Within rev-vdW-DF2//r2SCAN+rVV10, SiMe3(OMe) adsorbed on Si(100)-(2×1), with one OH and one H on each dimer, and every OH on the same side of the row (not dissociated, surface concentration 0.85E14 cm-2) (remark: not checked against measurements) is found to have an adsorbate binding energy Eb (more negative = stronger binding) of -0.69 eV.